Simulation summary

Within HSE06, Cu replacing Ge (CuGe) in argutite (germanium(IV) oxide) (charge -2, spin 1/2, about C2h symmetry, nucleus: Ge with 6 O at 1.79 to 1.93 Å, 3.44 Å from the atom with the most spin, mean of 4 alike) is found to have a quadrupole coupling eQVzz/h of ⁷³Ge of 39.8 MHz, a field-gradient asymmetry η of 0.45 and a net spin on the atom (in its Voronoi cell) of 0.000 electrons.